First-principles data

Formula & Space group & System & Functional & Remark & ω_max(Γ) [cm-1] \\
\hline
GaBiF₆ & R3̄, rhombohedral & -1% (112̄0) biaxial strain & PBE0+SOC & without LO-TO splitting & 602 \\
SnZnAu₂S₄ & I4̄2m, tetragonal & at the lattice parameters of Ag₂ZnSnS₄ & r2SCAN & without LO-TO splitting & 321 \\
SrCu5 & F-43m & - & optB88-vdW & without LO-TO splitting & 245 \\
In₂GdRbI₆ & R3, rhombohedral & - & HSE06 & without LO-TO splitting & 124 \\
WHf₄ & I4/m, tetragonal & - & PET-OMat-S (machine-learned potential) & without LO-TO splitting & 138 \\
RbMgCl3 & Pm-3m & - & r2SCAN & without LO-TO splitting & 267 \\
VRu2Zn & P4/mmm & -1.5% uniaxial strain along [110] & r2SCAN & without LO-TO splitting & 273 \\
Bi₆Ag₃PtNi₂ & R3̄, rhombohedral & -0.5% (0001) biaxial strain & r2SCAN & without LO-TO splitting & 161 \\
GaB₂P₃ & P3m1, trigonal & +0.8% (0001) biaxial strain & r2SCAN & without LO-TO splitting & 766 \\
BaAu2Ga & R-3m & - & SevenNet-l3i5 (machine-learned potential) & without LO-TO splitting & 118 \\
Zn₄BeS₅ & R3m, rhombohedral & - & r2SCAN & without LO-TO splitting & 598 \\
V2CuAl & P4/mmm & - & PBEsol & without LO-TO splitting & 372 \\